crystal, symmetry, theory, remark, result
NbRhCo4, F-43m, PBEsol, -, energy of formation -0.16 eV per atom
RbNaZnO2, C2/c, PBEsol, -, hole mass (harmonic mean over directions) 1.431 m_e; shear modulus (Hill average) 14.92 GPa; Young's modulus (Hill average) 41.15 GPa; Poisson's ratio (Hill average) 0.380; longitudinal speed of sound in a polycrystal 4.187 km/s
ordered Ba0.5Sr0.5ICl, R3m, PBEsol, -, mean electron mass 0.77 electron masses
V3Mo2Ru, P4/mmm, PBEsol, without LO-TO splitting, top optical phonon 312 cm⁻¹